1. single-layer PtS2 stacked on single-layer GaS in the parallel AbbA CaB arrangement, stacking listed bottom to top, anions in uppercase, layers strained to a common in-plane lattice constant: rev-vdW-DF2 with spin-orbit coupling (remark: not checked against measurements) valence band maximum relative to the vacuum above (at 0.27 of the way from Γ to K) -6.168 eV, share of the valence band maximum on layer 1 from the bottom 43 %, share of the valence band maximum on layer 2 from the bottom 57 %, conduction band minimum relative to the vacuum above (at 0.46 of the way from Γ to M) -4.799 eV, share of the conduction band minimum on layer 1 from the bottom 3 %, share of the conduction band minimum on layer 2 from the bottom 97 %
2. 4-atom rhodium nucleus on the graphene surface, minimum-energy configuration found, non-reacted with the surface: PBEsol (remark: the same calculation in r2SCAN+rVV10 missed its lab check) binding energy per atom against isolated adatoms (positive if bound) 1.36 eV, energy to detach one atom as an isolated adatom 2.43 eV, energy per atom relative to the bulk metal 2.97 eV, binding energy per atom against free atoms (positive if bound) 3.70 eV, energy to split into adsorbed clusters of 2 and 2 atoms 3.18 eV
3. bare copper(111), reaction Si(nBu)(OH)3 → Si(nBu)(OH)2* + OH* (Si(nBu)(OH)3 = butyltrihydroxysilane), 0.88 nm² supercell: RPBE//r2SCAN+rVV10 (remark: r2SCAN+rVV10 missed its lab check on barriers) transition-state energy (relative to the separated reactants) 2.23 eV
4. gaseous SiClBrI, name: bromochloroiodosilyl radical: ωB97M-V without VV10//ωB97X-D3(BJ) (remark: not checked against measurements) mean static electronic polarizability 14.9 Å³
5. gas-phase dissociative ionization e⁻ + InMe2(nPr) → InMe(nPr)⁺ + CH3 + 2 e⁻: CCSD(T)//ωB97X-D3(BJ) (remark: not checked against measurements) thermochemical threshold energy at 0 K 8.40 eV
6. the gas-phase dissociative ionization e⁻ + SH(NEt2) → SH⁺ + NEt2 + 2 e⁻: r2SCAN-D4//ωB97X-D3(BJ) (remark: not checked against measurements) thermochemical threshold energy at 0 K 12.61 eV
7. B3 AlAs, vanadium on the Al site, charge state 0, 2 unpaired spins, defect concentration 1e20 cm⁻³: HSE06 (partly with r2SCAN force constants) + T-matrix and Boltzmann transport (remark: the same calculation in r2SCAN missed its lab check; leaves out scattering by the defect's spin or reorientation) reduction of the lattice thermal conductivity at 300 K 44 %, added thermal resistivity at 300 K 7.8 m K/kW
8. gaseous PtF4, name: platinum tetrafluoride: binary-encounter-Bethe (BEB) theory on Hartree-Fock orbitals with an ωB97M-V threshold (remark: not checked against measurements; Hartree-Fock's electronic state may differ from DFT's) peak total electron-impact ionization cross section 7.54 Å², electron energy at the peak of the ionization cross section 123 eV